formula; space group; case; method; remark; result; experiment
Li2TaNbO6; R3, no. 146; +3% shear strain between [1-100] and [11-20]; PET-OMAD-S (machine-learned potential); -; "energy relative to the unstrained cell 2.306 meV/atom; shear stress 2.337 GPa"; -
CdO; F-43m; -; DFT-PBE; -; "density 6.253 g/cm³; mean distance to the nearest neighbour 2.229 Å; lattice constant a 5.148 Å; mean distance from the Cd site to its 4 nearest neighbours 2.229 Å"; CdO (rock salt, Fm-3m): density 8.2386 g/cm³ (300 K, X-ray density)
BaPdF4; I4/mcm, no. 140; -2.25% biaxial strain in the (110) plane, other dimensions held; DFT-PBE; -; calculated band gap 1.33 eV; -
HfV3O8; Pm; -; SevenNet-l3i5 (machine-learned potential); without LO-TO splitting; top optical phonon 905 cm-1; -
SmO; Fm-3m; at 3 GPa; LAK; -; net moment 2.96 μB/atom; -
ScAlO3; R3c, no. 161; -; MACE-MPA-0 (machine-learned potential); -; bulk modulus 180 GPa; ScAlO3 (orthorhombic perovskite, Pnma): bulk modulus 232 GPa (298 K)
Ge7Si3; R3m, no. 160; at 0.5 GPa; GFN1-xTB (tight binding); -; volume 23.5 Å³/atom; -
Cd2Zn2S3Se; P3m1, no. 156; -; PET-OMat-S (machine-learned potential); without LO-TO splitting; top optical phonon 315 cm-1; -
As3Sb; Pm, no. 6; +0.8% uniaxial strain along [001]; DFT-PBEsol; -; mean transverse strain -0.044 %; -
KLiSe; P4/nmm; +1.6% uniaxial strain along [100]; DFT-PBEsol; -; "energy relative to the unstrained cell 0.774 meV/atom; uniaxial stress, positive in tension 0.696 GPa"; -
CoNi7Al8; Pmmm, no. 47; +0.5% biaxial strain in the (001) plane; DFT-PBE; -; "density of states within about 0.4 eV of the Fermi level 0.470 states/eV per atom; spin polarisation near the Fermi level -2.91 %; largest spin moment on one atom 0.519 μB; energy relative to the unstrained cell 0.267 meV/atom; mean in-plane stress, positive in tension 0.889 GPa"; -
Cu2FCl; P4/mmm; -; DFT-PBEsol; -; volume 13.4 Å³/atom; -
Cd2SO; P4/mmm; -; DFT-r2SCAN; doubtful: it includes the strain energy of another functional's geometry; energy of formation -0.79 eV/atom; -
TaCrC2; R-3m, no. 166; -; PET-OMat-S (machine-learned potential); -; volume 10.1 Å³/atom; -
InBSb2; P-4m2; +3% uniaxial strain along [001]; DFT-r2SCAN; -; mean transverse strain -0.915 %; -
Ga2SbAs; P3m1, no. 156; -; PET-OMat-S (machine-learned potential); without LO-TO splitting; top optical phonon 233 cm-1; -